Crystal; Symmetry; Case; Theory; Remark; Result
AlCdPd6; P4/mmm, no. 123; -; GGA-PBEsol; doubtful: the cell and its end members may not have kept one structure; energy of mixing from Pd3Cd and Pd3Al in the Pm-3m structure 8.279 meV/atom
At4Au2Zn; I-42m, no. 121; (101) surface, 17.1 Å slab; GGA-PBEsol; -; electron affinity 4.33 eV
Ta2WMo2S10; Cm; sheet, 1 layer; rVV10; -; density of states within about 0.2 eV of the Fermi level 0.380 states/eV per atom
AsFe2Ni; I-4, no. 82; (110) surface, 12.9 Å slab; PET-OMat-S (machine-learned potential); -; surface energy 0.87 J/m2
LiPd2; Fd-3m, no. 227; neutral vacancy on the Pd sublattice, supercell of 24 atoms; r²SCAN; -; density of states within about 0.4 eV of the Fermi level 0.568 states/eV per atom
thortveitite-type Ge2O7Sc2; -; P substitutional on O (site 2 of 3), 1 of 21 replaced; GGA-PBEsol; -; "net spin moment of the cell 1 μB; largest spin moment on one atom 0.358 μB"
HgZn4STe4; Cm; neutral Zn vacancy (next to 4 Te), 30-atom cell, from the pure elements; HSE; doubtful: it includes the strain energy of another functional's geometry; defect formation energy 3.27 eV
WC-type SeZr; -; neutral H interstitial, supercell of 54 atoms; DFT-LDA; -; density of states within about 0.4 eV of the Fermi level 0.236 states/eV per atom
CoRh; P-3m1, no. 164; (10-10) surface, 11.3 Å slab; HISS; -; theoretical band gap 0.00 eV
Hf5N5Ti; C2/m, no. 12; (100) surface, 9.4 Å slab; GGA-PBEsol; -; surface energy 3.15 J/m2
InGeTe; R-3m; -; optB86b-vdW; -; theoretical band gap 0.00 eV
Cl3RbSn; Amm2, no. 38; (010) surface, 15.2 Å slab; HISS; doubtful: it includes the strain energy of another functional's geometry; surface energy -0.11 J/m2